formula & system & method & peak thermoelectric power factor per relaxation time at room temperature [×10¹⁰ W/(m K² s)] & peak thermoelectric power factor per relaxation time at 600 K [×10¹⁰ W/(m K² s)] & peak thermoelectric power factor per relaxation time at 900 K [×10¹⁰ W/(m K² s)] \\
\hline
β-cadmium diphosphide & hole transport & HSE06 with spin–orbit coupling & 18 & 34 & 40 \\